First-principles data

At the EV93 level, antiperovskite Sr3SnO [Pm-3m] (-3% biaxial strain in the (001) plane) shows a reflectance at 589 nm of 35.38 %, a refractive index at 589 nm of 3.227, an extinction coefficient at 589 nm of 1.452, a refractive index at 193 nm of 0.966 and an extinction coefficient at 193 nm of 1.390. According to LDA, Ti4FeAl5 [P4/mmm] has a reflectance at 589 nm of 53.68 %, a refractive index at 589 nm of 3.300, an extinction coefficient at 589 nm of 3.163, a refractive index at 193 nm of 1.688 and an extinction coefficient at 193 nm of 2.688. At the rev-vdW-DF2 level, Sn2Pt2S3Se5 [Pm] shows a reflectance at 589 nm of 46.71 %, a refractive index at 589 nm of 4.120, an extinction coefficient at 589 nm of 2.171, a refractive index at 193 nm of 1.601 and an extinction coefficient at 193 nm of 2.294. At the GGA-PBEsol level, MgHg3S2Se2 [R3m] (-2% biaxial strain in the (0001) plane) shows a reflectance at 589 nm of 27.83 %, a refractive index at 589 nm of 3.075, an extinction coefficient at 589 nm of 0.662, a refractive index at 193 nm of 2.078 and an extinction coefficient at 193 nm of 1.669.